Computed values

We ran HSE06 on spinel MnIn2O4 and found that its net spin moment is 0.00 μB/atom.
We ran PBE on MoFe2B4 in Immm and found that its net spin moment is 0.20 μB/atom.
When Ta2Co5Ga2Ge3 in Cmcm is calculated with PBE, the net spin moment is 0.00 μB/atom.
When RuFe4 in Fmmm is calculated with vdW-DF-cx, the net spin moment is 1.96 μB/atom.